{"compound": "monoclinic Fe3Co2Pd5", "space_group": "C2/m", "system": "(100)-plane biaxial strain: +0.8%", "method": "GGA-PBE", "magnetic moment per atom [μ_B/atom]": 1.5}
{"compound": "zincblende gallium antimonide", "system": "(110)-plane biaxial strain: -0.75%", "method": "PET-OMat-S+D3(BJ) (machine-learned potential)", "lowest q = 0 optical phonon frequency ν_opt (minus sign if imaginary) [cm^-1]": 223.9}
{"compound": "tetragonal Hg3SeTe2", "space_group": "I-4m2", "method": "LDA", "E_form [eV atom⁻¹]": -0.2}
{"compound": "orthorhombic NbTi3Si2Ge2", "space_group": "Pmmm", "system": "+2.25% [010] uniaxial strain, lateral dimensions fixed", "method": "PET-OMat-S (machine-learned potential)", "strain-induced change in total energy [meV/atom]": 3.671, "σ (uniaxial, tension positive) [GPa]": 3.333}